TM run on C3TaTiV (space group P3m1), neutral Ti vacancy, 24-atom cell finished: DOS near EF (about ±0.4 eV) = 0.335 states/eV per atom
r²SCAN run on Ca2IrMg3 (space group P63/mmc) finished: DOS near EF (about ±0.4 eV) = 0.562 states/eV per atom
PBEsol run on AlB2-type B2Zr finished: DOS near EF (about ±0.4 eV) = 0.107 states/eV per atom
r²SCAN run on Co13Ni3 (space group Amm2), neutral Co-on-Ni antisite defect (next to 9 Co and 3 Ni), 32-atom cell finished: DOS near EF (about ±0.4 eV) = 0.789 states/eV per atom, spin polarization near the Fermi level = -67.27 %, total spin moment ms of the cell = 51.53 μ_B, largest single-site spin moment (m_max) = 1.901 μ_B